Computed values

Compound, Symmetry, System, Theory, Electronic DOS in a window of about ±0.4 eV centered on the Fermi energy [states/eV per atom], Shear modulus (VRH average) [GPa], VRH Young's modulus [GPa], Poisson's ratio ν_H in the Hill approximation, Longitudinal acoustic velocity (polycrystalline average) [km/s], Polycrystalline shear wave velocity [km/s]
Ni4In3Sn3, P2/c, 2 + 2 superlattice, PBEsol, 0.411, 37.55, 100.7, 0.341, 4.210, 2.069